With HSE06-D3(BJ)//r2SCAN+rVV10, we obtain for the etch step (*Ge)(*GeH)2GeF + H2O(g) → (*GeH)2GeF(OH) + *GeH (H2O breaking the Ge-Ge back bond) on H-Ge(110) surface with each top Ge atom singly terminated (1.36 nm² cell) (remark: not checked against measurements) a reactant adsorption energy (negative if bound) of -0.28 eV and an energy of reaction (infinitely separated reactants to product) of 0.42 eV.
With r2SCAN+rVV10 on rev-vdW-DF2 geometries, we obtain for an ordered monolayer of the carboxylic acid C7H5F9O2 (R-COOH → RCOO* + ½ H2, R = 1H,1H,2H,2H-perfluorohexyl) on adsorbate-free Ta(110) surface (2.61 molecules per nm², 1 per cell) (remark: not checked against measurements) a surface work function prior to functionalisation of 5.02 eV.